Compound  Symmetry  Case  Theory  Remark  Shortest distance between two atoms [Å]
Ge2Sb2Te5 (GST)  Cm  -  DFT (PBE)  -  2.741
ScVB2  P21/m  -  DFT (PBEsol)  -  1.786
Cu1 S4 Zn1  P2_1/c  -  DFT (PBE)  -  2.048
Li4NH (lithium nitride hydride)  I4_1/a  (001) surface, 4.9 Å thick layer  r2SCAN meta-GGA  doubtful  1.846
Li2HfO3 (lithium hafnate)  C2/c  -  DFT (PBEsol)  -  2.032
CoPdNi2  C2/m  -  DFT (PBE)  -  2.484
AlTaO4 (aluminum tantalate)  P2/c  -  r2SCAN meta-GGA  -  1.888
chalcopyrite CuGaS2  I-42d  (110) surface, 7.5 Å film  r2SCAN meta-GGA  doubtful  2.169
thortveitite (scandium disilicate)  C2/m  -  DFT-LDA  -  1.611
(001) Al1 Ga1 S3 surface  C2/m  20.3 Å thick layer  r2SCAN meta-GGA  doubtful  2.217
In3AlGaN2Sb3  Cm  -  DFT (PBE)  -  1.886
In2AlGaP4  Cm  -  r2SCAN meta-GGA  -  2.357